Simulation summary

Task: estimate the r2SCAN result for Mn2GaAl (Pmmm).
Answer: bulk modulus 101 GPa

Task: estimate the r2SCAN result for the Mg-Au-Al compound MgAu₂Al (P4/mmm, No. 123).
Answer: shortest Au–Al bond length 2.79 angstrom and shortest Mg–Au bond length 2.79 angstrom